Computed values

monoclinic FeSbS [P2_1/c], (010)-oriented surface, non-spin-polarized
functional: r2SCAN+rVV10
ionization potential: 4.9 eV